At the r2SCAN+rVV10 level, Br1 H1 Hg1 Se1 [Cm] shows a calculated minimum direct energy gap of 1.54 eV and a calculated band gap with SOC of 1.46 eV.
According to r²SCAN, Ti4CO [I41md] has an elastic modulus c11 of 382 GPa, an elastic modulus c12 of 99.1 GPa, an elastic modulus c13 of 98.8 GPa, an elastic modulus c33 of 404 GPa, an elastic modulus c44 of 137 GPa and an elastic modulus c66 of 38.8 GPa.
According to r²SCAN, YRu2RhB [P4/mmm] has an Y-site Vzz of -0.18 ×10²¹ V/m², an asymmetry parameter of the electric field gradient at Y of 0.00, a Ru-site Vzz of -10.2 ×10²¹ V/m², an asymmetry parameter of the electric field gradient at Ru of 0.29, a magnitude of e²qQ/h at the Ru site of 113 MHz and a highest ν_NQR(Ru) of 33.4 MHz.
According to r2SCAN+rVV10 shifted to the HSE06 gap, Br6 Li1 Pa1 [C2] has a refractive index n (λ → ∞) of 1.97, an electronic dielectric constant of 3.87, a refractive index at 589 nm of 2.05, a static electronic birefringence of 0.024, an optical anisotropy Δn (589 nm) of 0.030 and an Abbe coefficient of 15.
According to HSE, mullite-type Bi2Fe2Ga2O9 has a highest Fe on-site moment magnitude within atom-centered spheres of 4.02 Bohr magnetons and a highest O on-site moment magnitude within atom-centered spheres of 0.22 Bohr magnetons.
According to r²SCAN, Mo3 Ni1 S4 [P-1] has a ΔEf of -0.70 eV atom⁻¹.
According to r²SCAN, Al1 B4 Nb5 Ru10 [P4/m] has a real relative permittivity (n² − k²) at 633 nm of 22 and an imaginary part of the dielectric function at 633 nm of 29.
At the r2SCAN+U level, Ca1 F9 Fe3 [P21/m] shows an electron DOS effective mass of 31 mₑ, a CB effective density of states at room temperature of 4.4e+21 cm^-3, an energy separation to the next conduction band of the same spin of 0.06 eV, a density-of-states mass md* for holes of 23 mₑ, an effective density of states at the valence band edge at room temperature of 2.8e+21 cm^-3 and an energy separation to the next valence band of the same spin of 0.00 eV.